First-principles data

Ga2Ag4Mg (Fddd, orthorhombic)
functional: r2SCAN meta-GGA
ρλ product along the least favorable axis: 21.3 ×10⁻¹⁶ Ω m²

Sr3TcO6 (P21/c)
functional: r2SCAN meta-GGA
ρλ product along the least favorable axis: 198 ×10⁻¹⁶ Ω m²
spin polarization of the current: 100 %